InGa<sub>3</sub>N<sub>4</sub> [P3m1, #156], neutral In monovacancy, 32-atom cell; DFT (r2SCAN); theoretical energy separation between the highest filled and lowest empty states: 0.000 eV
Li<sub>6</sub>LaYBi<sub>4</sub> [P2/m, #10], Sb dopant on a Bi site (next to 2 La, 7 Li and 1 Y), 1 in 8; revPBE; theoretical energy separation between the highest filled and lowest empty states: 0.000 eV
Al<sub>2</sub>AsBi [P3m1, #156], neutral As self-interstitial, 36-atom cell; AM05; theoretical energy separation between the highest filled and lowest empty states: 0.000 eV
ZnFe2O4 [I41/amd], neutral Fe-on-Zn antisite, 28-atom cell; DFT-PBE (remark: doubtful: the moment doesn't fit the electron count, so bands are partly filled on this k-mesh); theoretical energy separation between the highest filled and lowest empty states: 0.000 eV
NaAuTe [P6<sub>3</sub>/mmc, #194]; PBE+D3(BJ); theoretical energy separation between the highest filled and lowest empty states: 0.000 eV
InAs [P3m1, #156]; DFT (r2SCAN); theoretical energy separation between the highest filled and lowest empty states: 0.176 eV
HgCd<sub>2</sub>S<sub>2</sub>Se [P3m1, #156], In dopant on a Cd site (next to 3 S and 1 Se), 25% In; PBEsol+D3(BJ); theoretical energy separation between the highest filled and lowest empty states: 0.000 eV
pyrite-type CdS2 [Pa-3], Br substituting for S, 1 in 16; PBE0; theoretical energy separation between the highest filled and lowest empty states: 1.819 eV; max. atomic spin moment m<sub>s</sub>: 0.456 μB
Bi2SbTe3 [P3m1]; HSE06@PBE; theoretical energy separation between the highest filled and lowest empty states: 0.103 eV
gamma-InSe; DFT (LDA); theoretical energy separation between the highest filled and lowest empty states: 0.200 eV
TeSe [P3<sub>2</sub>21, #154]; PBE+D3(BJ); theoretical energy separation between the highest filled and lowest empty states: 0.140 eV
Si<sub>3</sub>Ge<sub>3</sub>N<sub>8</sub> [Pm, #6], Se dopant on a N site (site 2 of 8), 6.25% Se; hybrid DFT (HSE06) (remark: doubtful: the step to a band edge, which was taken from another method's bands, may not hold here); theoretical energy separation between the highest filled and lowest empty states: 0.000 eV
As<sub>2</sub>Se<sub>3</sub>, I dopant on a Se site (site 1 of 3) in a sheet, 16.7% I; HSEsol; theoretical energy separation between the highest filled and lowest empty states: 0.216 eV; max. atomic spin moment m<sub>s</sub>: 0.358 μB
Si<sub>6</sub>Ge<sub>5</sub>Sn [P3m1, #156], neutral Si monovacancy (site 2 of 6), 36-atom cell; DFT-PBEsol; theoretical energy separation between the highest filled and lowest empty states: 0.000 eV
ZnCr<sub>2</sub>Se<sub>4</sub> [Fd-3m, #227], neutral Se monovacancy, 28-atom cell; DFT (LDA) (remark: doubtful: the moment doesn't fit the electron count, so bands are partly filled on this k-mesh); theoretical energy separation between the highest filled and lowest empty states: 0.000 eV
MnNiTi2O6 [R3], neutral Ti vacancy (3-fold site), 40-atom cell; DFT (LDA); theoretical energy separation between the highest filled and lowest empty states: 0.000 eV
AgGaTe2 [I-42d], Sn substituting for Ga, 1 in 8; DFT-PBEsol; theoretical energy separation between the highest filled and lowest empty states: 0.000 eV
InGaSb<sub>2</sub> [P1, #1]; DFT (LDA); theoretical energy separation between the highest filled and lowest empty states: 0.000 eV
vacancy-ordered double perovskite Rb<sub>2</sub>SnCl<sub>6</sub>, neutral Cl on the Sn site, 36-atom cell; rSCAN; theoretical energy separation between the highest filled and lowest empty states: 0.904 eV
Ge2Si3 [C2/m], neutral Si vacancy (site 2 of 3), 30-atom cell; mBJ; theoretical energy separation between the highest filled and lowest empty states: 0.000 eV
CdZn<sub>5</sub>S<sub>3</sub>Te<sub>3</sub> [P3m1, #156], Bi dopant on a Te site (next to 1 Cd and 3 Zn), 1 in 9; AM05; theoretical energy separation between the highest filled and lowest empty states: 0.000 eV
GaAlPSb [P3m1, #156]; DFT-PBE; theoretical energy separation between the highest filled and lowest empty states: 0.000 eV
In<sub>3</sub>P<sub>2</sub>As [Cm, #8], Ru dopant on an In site (site 4 of 6), 8.33% Ru; rSCAN; theoretical energy separation between the highest filled and lowest empty states: 0.000 eV
Ge<sub>9</sub>Si [R3m, #160], P dopant on a Ge site (site 8 of 9), 3.7% P; DFT-PBE; theoretical energy separation between the highest filled and lowest empty states: 0.000 eV
Zr<sub>3</sub>Te<sub>2</sub>S [R32, #155]; B3LYP; theoretical energy separation between the highest filled and lowest empty states: 0.000 eV
Pt<sub>4</sub>TeS<sub>3</sub>Se<sub>4</sub> [P3m1, #156], Br dopant on a Se site (site 2 of 2), 1 in 12; DFT-PBEsol; theoretical energy separation between the highest filled and lowest empty states: 0.000 eV
BiSb<sub>3</sub>Se<sub>3</sub>Te<sub>3</sub> [Cm, #8], neutral Se monovacancy (site 2 of 3), 30-atom cell; HSE06@PBE (remark: doubtful: the step to a band edge, which was taken from another method's bands, may not hold here); theoretical energy separation between the highest filled and lowest empty states: 0.063 eV
GeSi<sub>2</sub>C<sub>3</sub> [P3m1, #156], neutral C monovacancy (next to 3 Ge and 1 Si), 24-atom cell; DFT-PBE; theoretical energy separation between the highest filled and lowest empty states: 0.000 eV
Sb<sub>4</sub>Se<sub>3</sub>Te<sub>3</sub> [P-1, #2], Pb dopant on a Sb site (site 2 of 2), 1 in 12; DFT (LDA); theoretical energy separation between the highest filled and lowest empty states: 0.000 eV
NaCdSb [Pnma], neutral Na vacancy, 24-atom cell; vdW-DF-C09; theoretical energy separation between the highest filled and lowest empty states: 0.000 eV
Ga<sub>2</sub>Al<sub>2</sub>As<sub>3</sub>Bi [Pm, #6], P dopant on an As site (site 2 of 3), 1 in 12; hybrid DFT (HSE06) (remark: doubtful: the step to a band edge, which was taken from another method's bands, may not hold here); theoretical energy separation between the highest filled and lowest empty states: 0.000 eV
RuNiSi<sub>2</sub> [P2<sub>1</sub>, #4], Ir dopant on a Ru site, 25% Ir; DFT (LDA); theoretical energy separation between the highest filled and lowest empty states: 0.000 eV